With r2SCAN+rVV10, we obtain for HCl-adsorbed bixbyite Y2O3(111) (1.5 HCl/nm², initially bare) (1.94 nm² cell) (remark: from a provisional projection) an ICOHP_avg,before of retained O–Y back bonds for surface O that ends up bonded to 1 added H of -4.43 eV and a mean ICOHP of the intact O–Y back bonds after modification, for surface O bonded to 1 added H of -2.64 eV.